An O atom (bonded to 1 In, 1 Ga and 1 Zn; 4.00 Å from the defect) at an O vacancy holding two H (charge 0; as one H on metal and a hydroxyl; the missing O was bonded to 3 In; nearest metals In at 2.0 Å, In at 2.1 Å, In at 2.3 Å, Zn at 3.0 Å and Zn at 3.2 Å) in InGaZnO4 in the amorphous state was studied in r2SCAN (remark: such values missed their lab check; a learned potential made the glass; it may ionize in a larger cell; includes a lasting rearrangement of the glass), where its C_Q (e²qQ/h) of ¹⁷O equals 3.62 MHz and its EFG tensor asymmetry equals 0.74.